{"formula": "Eu(OH)2·H2O", "sg": "P21/m", "xc": "DFT-HSE06", "computed least direct gap [eV]": 1.74}
{"formula": "KLiMoCl6", "sg": "Cc", "xc": "DFT-HSE06", "computed least direct gap [eV]": 1.57}
{"formula": "BiZnCrO5", "sg": "P21/c", "xc": "r2SCAN+U", "computed least direct gap [eV]": 0.65, "computed band gap with spin-orbit coupling [eV]": 0.56}
{"formula": "ZnMnGa4S8", "sg": "P-4", "xc": "DFT-HSE06", "computed least direct gap [eV]": 3.43}
{"formula": "NaHgGaF6", "sg": "P-31c", "xc": "DFT-HSE06", "computed least direct gap [eV]": 5.00, "computed band gap with spin-orbit coupling [eV]": 4.83, "computed least direct gap with spin-orbit coupling [eV]": 4.83}
{"formula": "BiGa(SeO3)3", "sg": "P212121", "xc": "DFT-HSE06", "computed least direct gap [eV]": 5.07, "computed band gap with spin-orbit coupling [eV]": 4.40, "computed least direct gap with spin-orbit coupling [eV]": 4.42}
{"formula": "Na2PbF6", "sg": "P42/mnm", "xc": "DFT-HSE06", "computed least direct gap [eV]": 5.68, "computed band gap with spin-orbit coupling [eV]": 5.68, "computed least direct gap with spin-orbit coupling [eV]": 5.70}
{"formula": "RbInMo2O8", "sg": "P-3m1", "xc": "DFT-HSE06", "computed least direct gap [eV]": 5.71, "computed band gap with spin-orbit coupling [eV]": 5.70}
{"formula": "SrB2S4", "sg": "Cccm", "xc": "DFT-HSE06", "computed least direct gap [eV]": 3.49, "computed band gap with spin-orbit coupling [eV]": 3.46}
{"formula": "K2ZnPu3O12", "sg": "P-1", "xc": "DFT-HSE06", "computed least direct gap [eV]": 2.46}
{"formula": "Ac2CuIrO8", "sg": "P-1", "xc": "DFT-HSE06", "computed least direct gap [eV]": 1.08}
{"formula": "C16H12CoN2O6", "sg": "P21/c", "xc": "DFT-HSE06", "computed least direct gap [eV]": 3.75}
{"formula": "Yb(CO3)(OH)", "sg": "P212121", "xc": "DFT-HSE06", "computed least direct gap [eV]": 4.49}
{"formula": "K2LaUS4", "sg": "P2/m", "xc": "DFT-HSE06", "computed least direct gap [eV]": 0.87}
{"formula": "K4MgBr6", "sg": "R-3c", "xc": "DFT-HSE06", "computed least direct gap [eV]": 5.44, "computed band gap with spin-orbit coupling [eV]": 5.26, "computed least direct gap with spin-orbit coupling [eV]": 5.26}
{"formula": "NaLi2LaAs2", "sg": "P-3m1", "xc": "DFT-HSE06", "computed least direct gap [eV]": 1.63, "computed band gap with spin-orbit coupling [eV]": 0.98}
{"formula": "CdSb2S3Br2", "sg": "C2/m", "xc": "DFT-HSE06", "computed least direct gap [eV]": 2.20, "computed band gap with spin-orbit coupling [eV]": 2.10, "computed least direct gap with spin-orbit coupling [eV]": 2.15}
{"formula": "CsMgCd3As3", "sg": "Pmm2", "xc": "DFT-HSE06", "computed least direct gap [eV]": 1.16, "computed band gap with spin-orbit coupling [eV]": 1.08}
{"formula": "Ba2CeMnS5", "sg": "Cmc21", "xc": "DFT-HSE06", "computed least direct gap [eV]": 1.52}
{"formula": "Fr2HgPdCl6", "sg": "I4/mmm", "xc": "DFT-HSE06", "computed least direct gap [eV]": 2.53, "computed band gap with spin-orbit coupling [eV]": 2.30, "computed least direct gap with spin-orbit coupling [eV]": 2.52}
{"formula": "Cs2SiH4F2", "sg": "C2/m", "xc": "DFT-HSE06", "computed least direct gap [eV]": 4.49, "computed band gap with spin-orbit coupling [eV]": 4.45}
{"formula": "LiYbW2O8", "sg": "P2/c", "xc": "DFT-HSE06", "computed least direct gap [eV]": 4.64}
{"formula": "In2SnTe4", "sg": "I-4", "xc": "DFT-HSE06", "computed least direct gap [eV]": 1.19, "computed band gap with spin-orbit coupling [eV]": 0.67, "computed least direct gap with spin-orbit coupling [eV]": 1.11}
{"formula": "C14H12ClNO2", "sg": "P-1", "xc": "r2SCAN+rVV10", "computed least direct gap [eV]": 2.59}